DFT results

Task: estimate the PBEsol result for interstitial He at the 1/2⟨111⟩ 71° mixed dislocation in Ta in Im-3m (Burgers vector 1/2⟨111⟩, line along ⟨111⟩, glide plane (110), one defect per 8.5 Å of line).
Answer: distance from He to its nearest atom (at the core) 2.03 Å, Löwdin charge of He (at the core) 0.20 e, distance of its best site from the core's centre 1.7 Å and excess Voronoi volume of its best site in the clean core 4.1 %

Q: What does harmonic transition-state theory on optB88-vdW//rev-vdW-DF2 give for the reaction Mo(C6H6)(CO)3* → Mo(C6H6)(CO)2* + CO* on Mo(110) precovered with 9.1 NH per nm² (1.75 nm² cell) (remark: the same calculation in rev-vdW-DF2 missed its lab check on clean surfaces' barriers; the layer rearranges into a lower form than its reference; the barrier may be too high, as the path starts above the reactants' lowest state; counts from the reactant's rearranged layer; the top may be too high, as its layer is in a higher form than the reactant's; may be too fast, as any rise to the separated fragments isn't counted)?
A: The log10 of the forward rate constant in s⁻¹ (200 °C) is -0.3, the log10 of the forward rate constant in s⁻¹ (300 °C) is 2.0 and the log10 of the forward rate constant in s⁻¹ (400 °C) is 3.6.

Q: What does PBEsol give for Mn at the Ir Σ3 (111)[1-10] symmetric tilt GB (fcc) (one solute atom per 0.77 nm²) (remark: only its sign in r2SCAN was checked against measurements)?
A: The Rice-Wang change in the work of separation per solute atom (negative if embrittling) (solute left where the cleavage finds it) is 0.26 eV.

Task: estimate the HISS result for P_Ga in 3C-gallium monophosphide (net spin 0 μB at charge +2 and 1 μB at charge +1).
Answer: mass-weighted displacement ΔQ between the charge states (+2/+1) 3.05 amu^½ Å and largest displacement of an atom between the charge states (+2/+1) 0.30 Å